Calculated properties

the aqueous species Bi(C<sub>2</sub>H<sub>3</sub>N<sub>3</sub>)(OH)(H<sub>2</sub>O)<sub>4</sub>²⁺ (pentagonal pyramidal, singlet, ligand bound by 1 ring N, protonated at ring N; ligand, in any protonation state: 1,2,4-triazole) was studied in ωB97M-V/SMD//B3LYP-D4 with no outer waters, where its Bi–N(ring) Wiberg bond index equals 0.32, its Wiberg index for the bismuth–hydroxide bond equals 0.74, its WBI_min(Bi–OH2) equals 0.19 and its maximum Bi–OH₂ Wiberg bond index equals 0.27.
the aqueous species Bi(C<sub>3</sub>H<sub>4</sub>N<sub>2</sub>)(OH)(H<sub>2</sub>O)<sub>4</sub>²⁺ (pentagonal pyramidal, singlet, ligand bound by 1 ring N, protonated at ring N; ligand, in any protonation state: pyrazole) was studied in ωB97M-V/SMD//B3LYP-D4 with no outer waters, where its Bi–N(ring) Wiberg bond index equals 0.39, its Wiberg index for the bismuth–hydroxide bond equals 0.73, its WBI_min(Bi–OH2) equals 0.19 and its maximum Bi–OH₂ Wiberg bond index equals 0.23.